DFT results

VWS4, free-standing 2D crystal, biaxially strained in plane by +2.4% | PBE | lowest optical-branch frequency at the BZ center (negative for an imaginary mode): 137.6 1/cm
ordered InSb<sub>0.5</sub>P<sub>0.5</sub> (P-4m2, tetragonal), using the In<sub>2</sub>AsP cell parameters | WC | lowest optical-branch frequency at the BZ center (negative for an imaginary mode): 15.87 1/cm
magnesium tin nitride (P3m1, trigonal) | PBEsol | lowest optical-branch frequency at the BZ center (negative for an imaginary mode): 125.5 1/cm
ordered In<sub>0.5</sub>Al<sub>0.5</sub>Sb (I-42d, tetragonal), +2% biaxial strain parallel to (001) | PBE+D4 | lowest optical-branch frequency at the BZ center (negative for an imaginary mode): 41.65 1/cm
wurtzite indium nitride (P6<sub>3</sub>mc, hexagonal), +1.2% shear, axes [0001] and [1-100] | PBEsol | lowest optical-branch frequency at the BZ center (negative for an imaginary mode): 83.59 1/cm
alpha-MoB2 (P6/mmm), +0.75% shear strain between [0001] and [11-20] | r2SCAN (remark: doubtful: differences from other cells or methods may come from unequal k-meshes, smearings or other settings) | lowest optical-branch frequency at the BZ center (negative for an imaginary mode): 282.0 1/cm
Ni<sub>2</sub>AuSbO<sub>4</sub> (P2/m, monoclinic) | MACE-MPA-0 (machine-learned potential) | lowest optical-branch frequency at the BZ center (negative for an imaginary mode): -76.42 1/cm
TiGeO<sub>4</sub> (Cmmm, orthorhombic), using the SnGeO<sub>4</sub> cell parameters | MACE-MPA-0 (machine-learned potential) | lowest optical-branch frequency at the BZ center (negative for an imaginary mode): -126.2 1/cm
ScKO<sub>2</sub> (R-3m, rhombohedral), -0.8% biaxial strain parallel to (0001) | PBE | lowest optical-branch frequency at the BZ center (negative for an imaginary mode): 120.9 1/cm
Al<sub>6</sub>SbAs<sub>5</sub> (P3m1, trigonal) | LDA | lowest optical-branch frequency at the BZ center (negative for an imaginary mode): 39.25 1/cm
anhydrite (CaSO4) (Cmcm) | PBEsol | lowest optical-branch frequency at the BZ center (negative for an imaginary mode): 57.60 1/cm | mean electronic dielectric constant ε<sub>∞</sub>: 2.743 | orientationally averaged refractive index in the long-wavelength limit: 1.656 [measured: electronic permittivity = 2.5 (anhydrite, polycrystal, optical frequencies), refractive index = 1.569 (orthorhombic, single value listed)]
CaC2-type strontium carbide, uniaxially strained by +1% along [001] | PBE | lowest optical-branch frequency at the BZ center (negative for an imaginary mode): 187.5 1/cm
AlTaHfC (P-3m1, trigonal) | PET-OMat-S (machine-learned potential) | lowest optical-branch frequency at the BZ center (negative for an imaginary mode): 54.15 1/cm
SrPb2Si2 (P-3m1) | MACE-MPA-0 (machine-learned potential) | lowest optical-branch frequency at the BZ center (negative for an imaginary mode): 57.33 1/cm
NiZnGe2 (P-3m1), on the lattice of NiZnSn2 | PBEsol | lowest optical-branch frequency at the BZ center (negative for an imaginary mode): 46.69 1/cm
HfAl<sub>2</sub>CaO<sub>6</sub> (P4/mmm, tetragonal) | PBE | lowest optical-branch frequency at the BZ center (negative for an imaginary mode): -209.0 1/cm
ordered Zr<sub>0.5</sub>Ti<sub>0.5</sub>N (P4/mmm, tetragonal) | PBE | lowest optical-branch frequency at the BZ center (negative for an imaginary mode): 216.1 1/cm
CuAu-ordered Ga2PAs (P-4m2) | LDA | lowest optical-branch frequency at the BZ center (negative for an imaginary mode): 86.36 1/cm
2H-tungsten diselenide, uniaxially strained by +1% along [11-20] | PBE+D3(BJ) | lowest optical-branch frequency at the BZ center (negative for an imaginary mode): 25.95 1/cm
RbKCuBr4 (I-4m2) | PBEsol | lowest optical-branch frequency at the BZ center (negative for an imaginary mode): -39.27 1/cm
Al<sub>2</sub>InBP<sub>4</sub> (P3m1, trigonal) | r2SCAN | lowest optical-branch frequency at the BZ center (negative for an imaginary mode): 57.01 1/cm
NbHf<sub>3</sub>O<sub>8</sub> (I-42m, tetragonal) | SevenNet-l3i5 (machine-learned potential) | lowest optical-branch frequency at the BZ center (negative for an imaginary mode): -50.96 1/cm
In<sub>4</sub>BAs<sub>2</sub>Sb<sub>3</sub> (Cm, monoclinic) | PET-OMat-S+D3(BJ) (machine-learned potential) | lowest optical-branch frequency at the BZ center (negative for an imaginary mode): 32.67 1/cm
zinc chloride (Pna2<sub>1</sub>, orthorhombic) | PBE+D3(BJ) | lowest optical-branch frequency at the BZ center (negative for an imaginary mode): 34.29 1/cm | mean electronic dielectric constant ε<sub>∞</sub>: 3.098 | orientationally averaged refractive index in the long-wavelength limit: 1.760 [measured: ZnCl2 (phase not stated): refractive index = 1.687 (at 589 nm, uniaxial)]